First-principles data

| crystal | symmetry | functional | result |
|---|---|---|---|
| NaBr2(ClO2) | C2 | HSE06, on the structure from r2SCAN, of the electrons alone, at long wavelengths | birefringence Δn calculated with HSE06 0.725; HSE06 refractive index 1.723 |
| KYGeS4 | P2_1 | r2SCAN | V/N 26 A^3/atom |
| K2TeSe2 | Pmmn | r2SCAN | ΔH_f -1.0 eV atom⁻¹ |
| P4O7S | Pmc2_1 | r2SCAN+rVV10 | total magnetic moment per atom 0.0 μB per atom |
| Zr3IrTe3 | P6_3/m | r2SCAN+rVV10 | density ρ 6.81 g/cm3; decomposition energy ΔE_d (compound minus competing phases) 203 meV/atom; cohesive energy E_c 5.56 eV atom⁻¹; Fermi-level density of states 0.84 per eV per atom |
| CsRb3Hg3 | P6_3/m | r2SCAN | minimum principal-axis plasma energy ħω_p,min 1.30 eV; total solar absorptance of a smooth, flat surface 48 %; visible light transmittance of a film 200 nm thick 0.0 %; second-highest principal plasma energy divided by the highest 0.44 |
| Heusler MgPd2In | - | phonons alone in PBEsol, at 300 K | electronic mean free path ℓ at T = 300 K 15.8 nm |
| TiMo | Pm-3m | r2SCAN | density ρ 7.62 g/cm3; cohesive energy E_c 5.16 eV atom⁻¹; Fermi-level density of states 1.81 per eV per atom |